Calculated properties

r2SCAN, for the best-conducting or the mean polarisation predicts that PdZnAs (space group F-43m, no. 216) (remark: above a zero of ε1 at 1.78 eV that is too damped to count) has a lowest plasmon energy ħω_p (highest-conductivity or averaged polarization) of 15.41 eV. r2SCAN, for the best-conducting or the mean polarisation predicts that TlY2Te6 (space group I4/mmm, no. 139) (wavelength: 633, thickness: 10) has a lowest plasmon energy ħω_p (highest-conductivity or averaged polarization) of 15.61 eV. r2SCAN, for the best-conducting or the mean polarisation predicts that IrO2 (space group P42/mnm, no. 136) (remark: above a zero of ε1 at 1.79 eV that is too damped to count) has a lowest plasmon energy ħω_p (highest-conductivity or averaged polarization) of 8.73 eV. r2SCAN, for the best-conducting or the mean polarisation gives MgGaGe (space group P4/nmm, no. 129) a lowest plasmon energy ħω_p (highest-conductivity or averaged polarization) of 14.19 eV. PBEsol, for the best-conducting or the mean polarisation gives Ag9Cu8Ga21O36 (space group P-3m1, no. 164) (wavelength: 950, thickness: 10) a lowest plasmon energy ħω_p (highest-conductivity or averaged polarization) of 1.50 eV. PBEsol, for the best-conducting or the mean polarisation gives Sr2Mg17 (space group R-3m) (wavelength: 350, thickness: 10) a lowest plasmon energy ħω_p (highest-conductivity or averaged polarization) of 10.04 eV. PBEsol, for the best-conducting or the mean polarisation predicts that FeNiP2 (space group P21/m) (wavelength: 633, thickness: 10) (remark: above a zero of ε1 at 1.05 eV that is too damped to count) has a lowest plasmon energy ħω_p (highest-conductivity or averaged polarization) of 22.20 eV. r2SCAN, for the best-conducting or the mean polarisation gives MgAu2 (space group I4/mmm) a lowest plasmon energy ħω_p (highest-conductivity or averaged polarization) of 2.93 eV. r2SCAN, for the best-conducting or the mean polarisation gives Li2RhCu (space group Pmmm) (wavelength: 633, thickness: 10) a lowest plasmon energy ħω_p (highest-conductivity or averaged polarization) of 7.55 eV. r2SCAN, for the best-conducting or the mean polarisation predicts that CaYPd2 (space group Fm-3m) has a lowest plasmon energy ħω_p (highest-conductivity or averaged polarization) of 10.19 eV. r2SCAN+rVV10, for the best-conducting or the mean polarisation predicts that Mg2Pt3ZnSn3 (space group I-4m2, no. 119) has a lowest plasmon energy ħω_p (highest-conductivity or averaged polarization) of 15.01 eV. r2SCAN, for the best-conducting or the mean polarisation gives PtZnAs (space group F-43m) a lowest plasmon energy ħω_p (highest-conductivity or averaged polarization) of 15.78 eV.